Computed values

Al12CuNb8Ni3 in R-3m, #166 was studied in SOGGA, where its electronic density of states near the Fermi level (within about 0.4 eV) equals 0.573 states/eV per atom. the Br2Cl2MgRb2 (100) surface in I4/mmm, #139 (12.5 Å film) was studied in DFT-r2SCAN, where its ionization potential (IP) equals 6.00 eV. The (110) surface of ZrRuFeSn in F-43m (6.7 Å film) was studied in DFT-r2SCAN, where its ⟨d_NN⟩ equals 2.678 Å, its separation of the film's two opposite outermost atomic planes equals 4.837 Å and its shortest interatomic distance d_min equals 2.618 Å. Within CHGNet 0.3.0 (machine-learned potential), O8TiV3 in C222, #21 is found to have a maximum phonon frequency at Γ (simulation cell) of 695.7 cm^-1. Within DFT-HSE06, the ClHOSr (11-20) surface in P63mc, #186 (6.2 Å film) is found to have a separation of the film's two opposite outermost atomic planes of 4.882 Å and a shortest interatomic distance d_min of 0.958 Å. Ba2Rh in P-3m1, #164 was studied in SCAN+rVV10, where its electronic density of states near the Fermi level (within about 0.4 eV) equals 0.596 states/eV per atom. A neutral arsenic antisite on the silicon site (AsSi) (site 2 of 3) in a sheet of AsSi (36-atom cell) was studied in r2SCAN+D4, where its calculated largest gap near E_F equals 1.415 eV and its calculated E_LUMO − E_HOMO equals 0.000 eV. Within DFT-HSE06, a neutral vacant cobalt site (VCo) (next to 12 Co) in Co7Ir in Fm-3m, #225 (32-atom cell) (remark: doubtful) is found to have a total spin magnetic moment of the cell of 59.31 Bohr magnetons. the NiPt3RhW (110) surface in Cmcm, #63 (8.1 Å film) was studied in DFT-PBEsol, where its E_vac − E_F equals 5.07 eV. Within DFT-PBEsol, the FeGe3La (100) surface in I4mm, #107 (8.6 Å film) is found to have an E_vac − E_F of 3.96 eV. Within DFT (LDA), a gallium substitutional on silicon (GaSi) (site 1 of 7) in Si13Sn in Imm2, #44 (1 in 26) is found to have a calculated E_LUMO − E_HOMO of 0.000 eV. An iodine substitutional on tellurium (ITe) (next to 3 In, 2 Pb and 1 Th) in In2PbTe4Th in P2/m, #10 (1 in 16) was studied in DFT-r2SCAN, where its a-axis length equals 8.004 Å, its cell length b equals 4.540 Å, its c equals 8.419 Å, its mean dopant-site bond length (CN = 6) equals 3.513 Å and its per-atom volume change ΔV/V_0 equals 0.465 %. Within DFT-HSE06, a silicon substitutional on aluminum (SiAl) (site 1 of 3) in Al5Cu in P4/mmm, #123 (1 in 20) is found to have an electronic density of states near the Fermi level (within about 0.4 eV) of 0.305 states/eV per atom. Within rMS-RPBEl, IrPt7 in Fm-3m is found to have an electronic density of states near the Fermi level (within about 0.4 eV) of 1.473 states/eV per atom. A lanthanum substitutional on strontium (LaSr) in SrY3Zn4 in P4/mmm, #123 (1 in 4) was studied in PET-OMat-S (machine-learned potential), where its energy of substitution equals -0.43 eV. A neutral Sc vacancy in Sc2RhGa8 in P4/mmm (33-atom cell) was studied in HISS, where its electronic density of states near the Fermi level (within about 0.4 eV) equals 0.279 states/eV per atom.